Simulation summary

formula, symmetry, functional, remark, result
trigonal AsIn6P5, "P31m, #157", GFN1-xTB (tight binding), -, Hill shear modulus 22.96 GPa; modulus of elasticity (Hill average) 61.63 GPa; maximum phonon frequency at Γ (simulation cell) 342.0 cm⁻¹; InP–InAs mixing energy (P63mc endmembers as reference) -13.94 meV atom⁻¹; Poisson's ratio νH in the Hill approximation 0.342; HV (empirical estimate) 3.467 GPa
orthorhombic AgCu3, "Imma, #74", PET-OMat-S (machine-learned potential), -, Hill shear modulus 35.38 GPa; modulus of elasticity (Hill average) 96.87 GPa; Poisson's ratio νH in the Hill approximation 0.369; longitudinal sound speed in the polycrystalline material 4.280 km s⁻¹; transverse elastic wave velocity in the polycrystal 1.950 km s⁻¹; θD from elastic constants 276.1 K
tetragonal NPtRhSr2, "P4/mmm, #123", PET-OMAD-S (machine-learned potential), -, Hill shear modulus 37.49 GPa; modulus of elasticity (Hill average) 97.13 GPa; second-order elastic constant C11 123.5 GPa; second-order elastic constant C12 28.74 GPa; second-order elastic constant C13 35.33 GPa; second-order elastic constant C33 337.5 GPa
Hg5S2Se2Te, I-4m2, PET-MAD-S 1.6 (machine-learned potential), -, Hill shear modulus 13.25 GPa; modulus of elasticity (Hill average) 36.34 GPa; second-order elastic constant C11 71.89 GPa; second-order elastic constant C12 27.81 GPa; second-order elastic constant C13 42.04 GPa; second-order elastic constant C33 54.82 GPa
trigonal Pd3S8V2, "P-3m1, #164", PET-MAD-S 1.6+D3(BJ) (machine-learned potential), doubtful: it relaxed to a cell whose proportions differ from the given one's by over 8%, Hill shear modulus 10.72 GPa; modulus of elasticity (Hill average) 28.60 GPa; second-order elastic constant C11 39.98 GPa; second-order elastic constant C12 16.83 GPa; second-order elastic constant C13 23.73 GPa; second-order elastic constant C33 57.83 GPa
Ba2Ag6In, P-3m1, PET-MAD-S 1.6 (machine-learned potential), -, Hill shear modulus 11.68 GPa; modulus of elasticity (Hill average) 32.31 GPa; second-order elastic constant C11 55.48 GPa; second-order elastic constant C12 35.87 GPa; second-order elastic constant C13 43.43 GPa; second-order elastic constant C33 66.04 GPa
rhombohedral CoNi3, "R-3m, #166", EAM (force field), -, Hill shear modulus 79.56 GPa; modulus of elasticity (Hill average) 207.9 GPa; second-order elastic constant C11 313.0 GPa; second-order elastic constant C12 125.3 GPa; second-order elastic constant C13 100.6 GPa; second-order elastic constant C33 335.1 GPa
orthorhombic NbSiTa, "Fmmm, #69", PET-MAD-S 1.6 (machine-learned potential), -, Hill shear modulus 108.0 GPa; modulus of elasticity (Hill average) 267.9 GPa; Poisson's ratio νH in the Hill approximation 0.240; longitudinal sound speed in the polycrystalline material 5.526 km s⁻¹; transverse elastic wave velocity in the polycrystal 3.231 km s⁻¹; θD from elastic constants 421.9 K